Computed values

[r2SCAN] KAs₄O₆Br (space group P6/mmm, no. 191), cadmium-for-arsenic substitution (Cd_As), 1 out of 12: calculated largest spacing between adjacent energy levels near the Fermi level = 3.521 eV, calculated ε(lowest unoccupied) − ε(highest occupied) = 0.000 eV
[LDA] LiScIrSb (lithium scandium iridium antimonide) (space group F-43m, no. 216): calculated largest spacing between adjacent energy levels near the Fermi level = 1.050 eV, calculated ε(lowest unoccupied) − ε(highest occupied) = 1.050 eV
[r2SCAN] AgHg2InTe4 (space group I-42m), Li substituting for Hg, 1 in 8: calculated largest spacing between adjacent energy levels near the Fermi level = 0.297 eV, calculated ε(lowest unoccupied) − ε(highest occupied) = 0.000 eV
[HSE06] vanadium(III) oxyfluoride (VOF) (space group P4₁2₁2, no. 92): calculated largest spacing between adjacent energy levels near the Fermi level = 2.479 eV, calculated ε(lowest unoccupied) − ε(highest occupied) = 2.479 eV, maximum site-projected spin moment = 1.640 μB
[HSE06] TaMoReS6, sheet: calculated largest spacing between adjacent energy levels near the Fermi level = 1.692 eV, calculated ε(lowest unoccupied) − ε(highest occupied) = 1.692 eV
[evGW0@PBEsol] ferroelectric LiNbO3 (space group R3c): calculated largest spacing between adjacent energy levels near the Fermi level = 5.674 eV, calculated ε(lowest unoccupied) − ε(highest occupied) = 5.674 eV; vs experiment: optical gap = 3.8 eV (single crystal, approximate, absorption edge at 330 nm)
[HISS+SOC] rhombohedral barium metatitanate, magnesium-for-barium substitution (Mg_Ba), 1 out of 9: calculated largest spacing between adjacent energy levels near the Fermi level = 4.771 eV, calculated ε(lowest unoccupied) − ε(highest occupied) = 4.771 eV; vs experiment: BaTiO3 (P4mm): band gap = 3.3 eV (n-type)
[r²SCAN+D3(BJ)-ATM] Zn₇MgS₇Se (space group P3m1, no. 156): calculated largest spacing between adjacent energy levels near the Fermi level = 2.279 eV, calculated ε(lowest unoccupied) − ε(highest occupied) = 2.279 eV